{"formula": "α-AlF3(01-12) at its fivefold site", "case": "reaction Al(acnac)2* + F* + Hacnac(g) → Al(acnac)3* + HF(g) (acnac = 4-iminopent-2-en-2-olate) at a top Al atom (originally bonded to 5 F), 1.92 nm² cell", "xc": "r2SCAN+rVV10", "remark": "not checked against measurements; a state may be metastable", "ligand-uptake reaction energy [eV]": 1.41}
{"formula": "fluorinated bixbyite In₂O₃(111) with 3.4 F/nm²", "case": "reaction In(NH2)2* + F* + NH3(g) → In(NH2)3* + HF(g) at a top In atom (originally bonded to 3 O and 3 F), lateral cell area of 1.78 nm²", "xc": "r2SCAN+rVV10", "remark": "not checked against measurements", "ligand-uptake reaction energy [eV]": 0.92}
{"formula": "MnCl2(10-14)", "case": "reaction Mn* + THF(g) → Mn(THF)* at a top Mn atom (originally bonded to 5 Cl), 1.58 nm² cell", "xc": "r2SCAN+rVV10", "remark": "not checked against measurements", "ligand-uptake reaction energy [eV]": -1.05}
{"formula": "NiF2(110)", "case": "reaction Ni(NMe2)* + F* + Ga(NMe2)3(g) → Ni(NMe2)2* + GaF(NMe2)2(g) at a top Ni atom (originally bonded to 5 F), 1.20 nm² cell", "xc": "HSE06-D3(BJ)//r2SCAN+rVV10", "remark": "not checked against measurements", "ligand-uptake reaction energy [eV]": 0.74}
{"formula": "bare hexagonal La2O3(0001)", "case": "reaction LaCl3(py)* + pyridine(g) → LaCl3(py)2* (py = pyridine) at a top La atom (originally bonded to 6 O), 1.20 nm² cell", "xc": "RPBE//r2SCAN+rVV10", "remark": "not checked against measurements; a state may be metastable", "ligand-uptake reaction energy [eV]": 0.28}
{"formula": "ZrO₂(1̄11) (monoclinic, fluorinated surface, 18.0 F/nm²)", "case": "reaction Zr(NH2)2* + F* + NH3(g) → Zr(NH2)3* + HF(g) at a top Zr atom (originally bonded to 6 F; already out on the surface, 6.4 Å from its lattice site), restructured surface, 1.33 nm² supercell", "xc": "ωB97M-V//r2SCAN+rVV10", "remark": "not checked against measurements; a state may be metastable; includes a rearrangement of the surface; the surface has many rebuilt forms, and lower ones may exist; the surface is metastable, as it has a lower form", "ligand-uptake reaction energy [eV]": 0.24}
{"formula": "CuCl(110)", "case": "reaction Cu* + DME(g) → Cu(DME)* (DME = 1,2-dimethoxyethane) at a top Cu atom (originally bonded to 3 Cl), 1.60 nm² cell", "xc": "RPBE//r2SCAN+rVV10", "remark": "not checked against measurements; the whole slab distorted, so it may not be the real surface", "ligand-uptake reaction energy [eV]": 0.68}
{"formula": "SnF₄(001) surface", "case": "reaction Sn(C2H5)2* + F* + Zn(C2H5)2(g) → Sn(C2H5)3* + ZnF(C2H5)(g) at a top Sn atom (originally bonded to 6 F), lateral cell area of 1.65 nm²", "xc": "r2SCAN+rVV10", "remark": "not checked against measurements; a state may be metastable", "ligand-uptake reaction energy [eV]": 0.84}
{"formula": "HfF4(100) with one added HfF4 unit", "case": "reaction Hf* + F* + Ga(NMe2)3(g) → Hf(NMe2)* + GaF(NMe2)2(g) at the added Hf atom (originally bonded to 6 F), 1.52 nm² cell", "xc": "ωB97M-V//r2SCAN+rVV10", "remark": "not checked against measurements", "ligand-uptake reaction energy [eV]": 0.08}
{"formula": "HfF₄(100) surface", "case": "reaction Hf(CH3CN)* + CH3CN(g) → Hf(CH3CN)2* at a top Hf atom (originally bonded to 6 F), lateral cell area of 1.52 nm²", "xc": "r2SCAN+rVV10", "remark": "not checked against measurements; a state may be metastable", "ligand-uptake reaction energy [eV]": -1.05}
{"formula": "fluorinated bixbyite Y₂O₃(111) with 3.1 F/nm²", "case": "reaction Y* + pyridine(g) → Y(py)* (py = pyridine) at a top Y atom (originally bonded to 3 O and 3 F), lateral cell area of 1.94 nm²", "xc": "r2SCAN+rVV10", "remark": "not checked against measurements; a state may be metastable", "ligand-uptake reaction energy [eV]": -0.73}
{"formula": "fluorinated α-Al2O3(0001), with 10.2 F per nm²", "case": "reaction Al* + en(g) → Al(en)* (en = ethylenediamine) at a top Al atom (originally bonded to 3 F and 3 O), in a rebuilt form of the surface, 1.37 nm² cell", "xc": "rev-vdW-DF2//r2SCAN+rVV10", "remark": "not checked against measurements; a state may be metastable; the surface has many rebuilt forms, and lower ones may exist", "ligand-uptake reaction energy [eV]": -3.11}
{"formula": "ZnF₂(101) surface", "case": "reaction Zn(CH3)* + F* + CH4(g) → Zn(CH3)2* + HF(g) at a top Zn atom (originally bonded to 5 F), lateral cell area of 1.32 nm²", "xc": "HSE06-D3(BJ)//r2SCAN+rVV10", "remark": "not checked against measurements; a state may be metastable", "ligand-uptake reaction energy [eV]": 2.06}
{"formula": "InF₃(011̄2) surface", "case": "reaction In* + CH3CN(g) → In(CH3CN)* at a top In atom (originally bonded to 6 F), lateral cell area of 1.17 nm²", "xc": "rev-vdW-DF2//r2SCAN+rVV10", "remark": "not checked against measurements", "ligand-uptake reaction energy [eV]": -0.80}
{"formula": "CdF₂(111) surface", "case": "reaction Cd* + F* + SiH4(g) → CdH* + SiH3F(g) at a top Cd atom (originally bonded to 7 F), lateral cell area of 1.50 nm²", "xc": "ωB97M-V//r2SCAN+rVV10", "remark": "not checked against measurements; a state may be metastable", "ligand-uptake reaction energy [eV]": 0.34}
{"formula": "β-ZrF₄(100) bearing one additional ZrF₄ unit", "case": "reaction Zr(CH3COO)2* + F* + CH3COOH(g) → Zr(CH3COO)3* + HF(g) at the added Zr atom (originally bonded to 6 F), lateral cell area of 1.54 nm²", "xc": "HSE06-D3(BJ)//r2SCAN+rVV10", "remark": "not checked against measurements; crowded by its periodic images", "ligand-uptake reaction energy [eV]": -0.45}
{"formula": "CaF₂(111) surface", "case": "reaction CaBr* + F* + HBr(g) → CaBr2* + HF(g) at a top Ca atom (originally bonded to 7 F), lateral cell area of 1.52 nm²", "xc": "rev-vdW-DF2//r2SCAN+rVV10", "remark": "not checked against measurements; a state may be metastable", "ligand-uptake reaction energy [eV]": -0.03}
{"formula": "amorphous HfOF2", "case": "reaction Hf* + F* + Hacac(g) → Hf(acac)* + HF(g) at a top Hf atom (originally bonded to 6 F), 1.39 nm² cell", "xc": "rev-vdW-DF2//r2SCAN+rVV10", "remark": "not checked against measurements; one site of one small amorphous model", "ligand-uptake reaction energy [eV]": -0.48}
{"formula": "GaF₃(011̄2) (6-fold coordinated site)", "case": "reaction Ga(HCOO)2* + F* + HCOOH(g) → Ga(HCOO)3* + HF(g) at a top Ga atom (originally bonded to 6 F), lateral cell area of 2.01 nm²", "xc": "HSE06-D3(BJ)//r2SCAN+rVV10", "remark": "not checked against measurements; a state may be metastable", "ligand-uptake reaction energy [eV]": 0.10}
{"formula": "BaF2(111)", "case": "reaction BaCl* + F* + HCl(g) → BaCl2* + HF(g) at a top Ba atom (originally bonded to 7 F), 1.48 nm² cell", "xc": "ωB97M-V//r2SCAN+rVV10", "remark": "not checked against measurements", "ligand-uptake reaction energy [eV]": -0.23}
{"formula": "Ni(111) with an adatom", "case": "reaction NiCl2* + PMe3(g) → NiCl2(PMe3)* at the added Ni atom (originally bonded to 3 Ni), 1.30 nm² cell", "xc": "r2SCAN+rVV10", "remark": "not checked against measurements; a state may be metastable", "ligand-uptake reaction energy [eV]": -1.94}
{"formula": "MgCl2(10-14)", "case": "reaction Mg(dmae)* + Cl* + Hdmae(g) → Mg(dmae)2* + HCl(g) (dmae = 2-dimethylaminoethoxide) at a top Mg atom (originally bonded to 5 Cl), 1.56 nm² cell", "xc": "r2SCAN+rVV10", "remark": "not checked against measurements", "ligand-uptake reaction energy [eV]": -0.40}
{"formula": "LaCl3(10-10)", "case": "reaction La(CF3COO)2* + Cl* + CF3COOH(g) → La(CF3COO)3* + HCl(g) at a top La atom (originally bonded to 8 Cl), 1.96 nm² cell", "xc": "r2SCAN+rVV10", "remark": "not checked against measurements", "ligand-uptake reaction energy [eV]": -0.18}
{"formula": "NiCl2(10-14) with one added NiCl2 unit", "case": "reaction Ni(NMe3)* + NMe3(g) → Ni(NMe3)2* at the added Ni atom (originally bonded to 4 Cl), 1.44 nm² cell", "xc": "r2SCAN+rVV10", "remark": "not checked against measurements", "ligand-uptake reaction energy [eV]": -0.80}
{"formula": "amorphous SiO₂ at a free-OH density of 1.4 nm⁻²", "case": "reaction Si(CF3COO)3* + CF3COOH(g) → Si(CF3COO)4* + H* (on O) at a top Si atom (originally bonded to 4 O), lateral cell area of 1.45 nm²", "xc": "RPBE//r2SCAN+rVV10", "remark": "not checked against measurements; a state is an ion pair, not a neutral adsorbed molecule; a state may be metastable; another Si also takes a fifth neighbour, which the equation doesn't show; crowded by its periodic images; one patch of a glass that a learned potential made; the site is in a strained three-membered ring; the surface is metastable, as it has a lower form", "ligand-uptake reaction energy [eV]": -0.27}
{"formula": "δ-ZnCl2(100)", "case": "reaction ZnI* + Cl* + HI(g) → ZnI2* + HCl(g) at a top Zn atom (originally bonded to 4 Cl), 1.82 nm² cell", "xc": "RPBE//r2SCAN+rVV10", "remark": "not checked against measurements", "ligand-uptake reaction energy [eV]": -0.07}
{"formula": "uncovered (110) surface of TiO₂ in the rutile structure", "case": "reaction Ti(Me2amd)* + H(Me2amd)(g) → Ti(Me2amd)2* + H* (on O) (Me2amd = N,N'-dimethylacetamidinate) at a top Ti atom (originally bonded to 5 O), lateral cell area of 1.15 nm²", "xc": "HSE06-D3(BJ)//r2SCAN+rVV10", "remark": "not checked against measurements; a state may be metastable; crowded by its periodic images; sensitive to the slab's thickness", "ligand-uptake reaction energy [eV]": -0.21}
{"formula": "CoCl₂ (101̄4) with one CoCl₂ unit added", "case": "reaction Co* + Cl* + HNMe2(g) → Co(NMe2)* + HCl(g) at the added Co atom (originally bonded to 4 Cl), lateral cell area of 1.49 nm²", "xc": "HSE06-D3(BJ)//r2SCAN+rVV10", "remark": "not checked against measurements", "ligand-uptake reaction energy [eV]": 0.49}
{"formula": "adsorbate-free NiO(100)", "case": "reaction NiCl2* + NH3(g) → NiCl2(NH3)* at a top Ni atom (originally bonded to 5 O), lateral cell area of 1.38 nm²", "xc": "rev-vdW-DF2//r2SCAN+rVV10", "remark": "not checked against measurements", "ligand-uptake reaction energy [eV]": -0.94}
{"formula": "LaF3(0001)", "case": "reaction La(acnac)2* + F* + Hacnac(g) → La(acnac)3* + HF(g) (acnac = 4-iminopent-2-en-2-olate) at a top La atom (originally bonded to 9 F), 1.33 nm² cell", "xc": "ωB97M-V//r2SCAN+rVV10", "remark": "not checked against measurements; a state may be metastable; crowded by its periodic images", "ligand-uptake reaction energy [eV]": 1.18}
{"formula": "ScF3(100) at its sixfold site", "case": "reaction Sc(NMe2)2* + F* + HNMe2(g) → Sc(NMe2)3* + HF(g) at a top Sc atom (originally bonded to 6 F), 1.62 nm² cell", "xc": "rev-vdW-DF2//r2SCAN+rVV10", "remark": "not checked against measurements; a state may be metastable", "ligand-uptake reaction energy [eV]": 2.04}
{"formula": "YF₃ (010) with one YF₃ unit added", "case": "reaction Y(hfac)2* + F* + Hhfac(g) → Y(hfac)3* + HF(g) at the added Y atom (originally bonded to 6 F), lateral cell area of 1.66 nm²", "xc": "RPBE//r2SCAN+rVV10", "remark": "not checked against measurements", "ligand-uptake reaction energy [eV]": 1.36}